When monoclinic C6Cl2FN3O6 [C2, monoclinic] (external pressure of 1.5 GPa) is calculated with HSE06+D3, the computed electronic band gap is 3.66 eV.

We ran v2-sregTM on orthorhombic Pd5AuCu8 intermetallic [Amm2, orthorhombic] (external pressure of 10 GPa) and found that its computed electronic band gap is 0.00 eV.

When orthorhombic cesium sodium telluride (Cs3NaTe4) [Immm, orthorhombic] (+1.6% strain along the [001] axis, no transverse cell relaxation) is calculated with B1WC, the computed electronic band gap is 1.20 eV.

We ran M06-SX on tetragonal strontium molybdenum sulfide (SrMoS4) [I41/amd, tetragonal] (biaxially strained by +4.5% in the (001) plane) and found that its computed electronic band gap is 2.25 eV.